the reaction CH3C(N)NC(CH2)CHO* → CH3C(N)NC(CH2)CO* + H* on Cu(111)
functional: r2SCAN+rVV10//rev-vdW-DF2
remark: the same calculation in rev-vdW-DF2 missed its lab check
activation barrier from the adsorbed reactant: 1.04 eV

amorphous In-Zn oxide (In:Zn = 1:1), O atom (neighbours Zn at 1.93 Å (which has 4 O), Zn at 1.96 Å (4 O), Zn at 2.01 Å (4 O), In at 2.22 Å (6 O)), defect-free, quenched sample 3, 1 eV broadening, energy scale calibrated to ZnO's measured peak
functional: r2SCAN with half a core hole
remark: such values missed their lab check; a learned potential made the glass
onset of the O K-edge absorption (where the cross-section reaches 0.25 Mb): 531.96 eV
centroid of the O K-edge absorption (over 528 to 548 eV): 538.68 eV
peak energy of the O K-edge absorption (1st of 2 peaks): 537.3 eV
peak energy of the O K-edge absorption (2nd of 2 peaks): 545.2 eV

C (Fd-3m), Mg on C's site, in the growth that favours it most, with chemical potentials relative to the elements of -0.03 eV for Mg and 0.12 eV for C
functional: r2SCAN with HSE06 band edges
remark: not converged with the cell's size; not checked against measurements
formation energy with Fermi level at valence band top (charge +2): 10.01 eV
formation energy with Fermi level at valence band top (charge +1): 9.94 eV
formation energy with Fermi level at valence band top (charge 0): 11.42 eV
formation energy with Fermi level at valence band top (charge -1): 13.67 eV
formation energy with Fermi level in mid gap: 11.02 eV

excess hydrogen atom in a-Ni$_{50}$Zr$_{50}$, in one cell, at the most stable site, with nearby atoms Zr 2.05, Zr 2.08, Zr 2.10, Zr 2.19 Å away, without zero-point energy
functional: PBEsol on rescaled r2SCAN geometries
remark: the same calculation in r2SCAN missed its lab check on diffusion barriers; a learned potential made the glass
solution energy at the most stable site (per atom, from H2 gas): -0.97 eV

the reaction cyclo[C(CH3)CH2CH2CH2CH]* → cyclo[C(CH3)CH2CH2CHCH]* + H* on Sc/Si-terminated ScSi(010) (axes c < a < b)
functional: harmonic transition-state theory on r2SCAN+rVV10//rev-vdW-DF2
remark: the same calculation in rev-vdW-DF2 missed its lab check on barriers; the program warned about an electronic state
log10 of the forward rate constant in s⁻¹ (200 °C): 6.3
log10 of the forward rate constant in s⁻¹ (300 °C): 7.3
log10 of the forward rate constant in s⁻¹ (400 °C): 8.0
log10 of the backward rate constant in s⁻¹ (300 °C, per site at unit coverages): 4.1
log10 of the reaction probability per collision from the gas (300 °C): -1.9

CH$_3$N(CH)CH$_2$CH$_2$N(CH$_2$)CH$_3$ on Al/Co-terminated CoAl(110)
functional: r2SCAN+rVV10//rev-vdW-DF2
remark: the same calculation in rev-vdW-DF2 missed its lab check; some starts fell apart, so it may be short-lived; the slab's lower magnetic state isn't used
formation energy (against CH4(g), NH3(g) and H2(g)): 5.98 eV

α-cristobalite SiO$_2$(101) slab bearing 4.9 single silanols (≡Si-OH) per square nanometer of surface, band of the antisymmetric deformation of CH3 bonded to N (mixed with the antisymmetric deformation of CH3 bonded to C; scissor of CH2 bonded to C and N; 7 modes per cell) at the reacting site after the step O-H* + Hf(NEtMe)4 → O-Hf(NEtMe)3* + HNEtMe, 1.6 nm² cell
functional: r2SCAN+rVV10
remark: the product may have lower forms
share of the named motion in the band: 63 %

monoclinic ordered Sc$_{0.125}$Al$_{0.875}$N (Cm), C$_{N}$, an ordered alloy, on the 4b site with 3 Al + 1 Sc neighbours at a mean 1.91 Å
functional: r2SCAN with HSE06 band edges
remark: this method missed its lab check on levels
zero phonon line (electron capture at charge 0): 2.75 eV
relaxation energy (electron capture at charge 0): 0.71 eV
mean phonon energy (electron capture at charge 0): 68 meV
lower bound on the Huang Rhys factor (electron capture at charge 0): 10.4
classical barrier to nonradiative capture (electron capture at charge 0): 1.46 eV
emission width at 300 K (electron capture at charge 0): 0.56 eV

the gas-phase dissociation PtMe2 → PtMe + CH3
functional: ωB97M-V//ωB97X-D3(BJ)
remark: not checked against measurements; includes a large, rough spin-orbit shift
bond dissociation energy at 0 K: 2.53 eV

aqueous half-reaction [Pd(OH)6]²⁻ + 2 H⁺ + 2 e⁻ ⇌ [Pd(OH)4]²⁻ + 2 H2O
functional: r2SCAN-D4/SMD//B3LYP-D4 with no outer waters
remark: the same calculation in ωB97M-V/SMD missed its lab check; the method's mean absolute error on like measurements is 0.26 V
standard reduction potential vs SHE: 0.88 V

a-InGaZnO (In:Ga:Zn = 1:2:1), Ga atom (bonded to 4 O; 3.18 Å from the defect) (the higher in coupling of 2 such) at interstitial H (charge +1; as a hydroxyl; nearest metals Zn at 2.5 Å, Zn at 2.5 Å, Zn at 2.5 Å, Ga at 3.2 Å and Ga at 3.2 Å)
functional: LAK on r2SCAN geometries
remark: such values missed their lab check; a learned potential made the glass
quadrupole coupling C_Q of ⁷¹Ga: 13.9 MHz

S on Ge's site in free-standing monolayer GeS (puckered)
functional: rev-vdW-DF2
remark: an unsure charge correction; such values missed their lab check
transition level above valence band (+2/+1): -0.39 eV
transition level below conduction band (+2/+1): 2.04 eV
transition level relative to the vacuum level (+2/+1): -5.54 eV

the reaction CCHCHCCHCHCH2CO* + O* → CCHCHCCHCHCHCO* + OH* on Rh(211)
functional: optB88-vdW//rev-vdW-DF2
remark: not checked against measurements
reaction energy (each species adsorbed separately): -0.13 eV

hydroxylated monoclinic ZrO$_2$ (-111) slab, 4.5 bridging OH per nm², 4.5 OH per nm² replaced by Br, 1.33 nm² cell
functional: HSE06//r2SCAN+rVV10
shift of the vacuum level from the unmodified surface (against the potential deep in the slab): 1.68 eV

a-InGaZnO$_4$ obtained at a quenching rate of 270 K ps⁻¹, Ga atom (bonded to 4 O; 2.67 Å from the defect) at interstitial H (charge +1; as a hydroxyl; nearest metals Ga at 2.3 Å, In at 2.5 Å, Ga at 2.5 Å, Zn at 2.6 Å and Ga at 2.7 Å)
functional: LAK on r2SCAN geometries
remark: such values missed their lab check; a learned potential made the glass
quadrupole coupling C_Q of ⁷¹Ga: 17.9 MHz

YGaI (P-3m1), r2SCAN structure
functional: DFT (PBEsol)
remark: without dispersion, so weakly bound layers or chains may lie too far apart
ballistic conductance per area (across the (0001) plane): 0.0416 ×10¹⁵ S/m²
ballistic conductance per area (across the (10-10) plane): 0.109 ×10¹⁵ S/m²
ballistic conductance per area (across the (11-20) plane): 0.110 ×10¹⁵ S/m²
ballistic conductance per area (across the (10-11) plane): 0.107 ×10¹⁵ S/m²

a single Co adatom on one layer of pseudomorphic Ti on Ta(110)
functional: DFT (PBEsol)
remark: functionals disagree on its spin; the added element's arrangement is assumed
distance to the nearest Ti atom (at the easiest hop's saddle): 2.18 Å
height above the clean surface's outermost atom (at the easiest hop's saddle): 1.58 Å
Bader charge (at the easiest hop's saddle): -0.97 e
magnitude of its Hirshfeld spin moment (at the easiest hop's saddle): 0.04 μB

gaseous TiF4(AsH3)⁻, doublet, anion of: (arsine)tetrafluorotitanium
functional: ωB97X-D3(BJ)
largest F-Ti-F angle: 124 degrees

polar orthorhombic (Pca21) Hf0.5Zr0.5O2 with Ca on 3.12% of the cation sites and compensating vacancies on 1.56% of the O sites, (111) film at -3% biaxial strain, one quasi-random Zr16Hf15CaO63 cell, lowest unconstrained path found for polarization reversal in 32 formula units
functional: r2SCAN meta-GGA
remark: not checked against measurements
switching barrier: 24.0 meV per formula unit

an O vacancy holding two H in amorphous In-Ga oxide (In:Ga = 1:2)
functional: DD-PBE0
remark: a learned potential made the glass; not checked against measurements
standard deviation over sites of the lowest single-hop barrier (charge 0, H moves among the metals): 0.43 eV

ZrO$_2$ in the polar orthorhombic Pca2_1 structure with La replacing 3.12% and Gd replacing 3.12% of the cations, charge-balanced by vacancies on 1.56% of the O sites, stress-free, one quasi-random Zr30LaGdO63 cell
functional: r2SCAN+rVV10
mean static permittivity (at fixed strain): 25.6
static permittivity along the long axis a (at fixed strain): 22.0
static permittivity along b (at fixed strain): 26.5
static permittivity along the polar axis c (at fixed strain): 28.3

thermal ALD of Ni2Si on Ni-terminated δ-Ni2Si(100) (axes b < a < c) from NiCp2, then SiH2I2, doses: 10 Pa for 2 s then 100 Pa for 10 s, with 5 s purges
functional: a mean-field microkinetic model on RPBE//rev-vdW-DF2 (worse than guessing on published processes)
remark: this model missed its lab check; the model has no sink for the precursor's carbon, so any that stays limits growth; some by-products' volatility is assumed; saturation is unsure, as dense layers rebuild the surface; no growth of Ni2Si; that may be false, as this functional puts deposition too far uphill
net Ni growth per cycle (400 °C): 0.00 atoms/nm²
net Si growth per cycle (400 °C): 0.00 atoms/nm²

cleavage of the Si–O bond in Si(CH$_3$)(OH)$_2$-OH, a molecular model of low-k organosilicate glass, by the F⁻ ion in water, 3 further explicit waters, etchant at 1 mol/L, associative path
functional: LC-ωPBE-D3(BJ)/SMD//B3LYP-D4
remark: this method missed its lab check; the change with temperature is unreliable
log10 of the Eyring rate per bond in s⁻¹ (80 °C, 1 mol/L of etchant): -2.8

wurtzite Al$_{0.75}$Sc$_{0.25}$N with 8.33% Lu on the cation sublattice, stress-free, one quasi-random Al32Sc12Lu4N48 cell
functional: DFT (PBEsol)
remark: the same calculation in r2SCAN+rVV10 missed its lab check
optical permittivity perpendicular to c: 5.44
optical permittivity along c: 5.71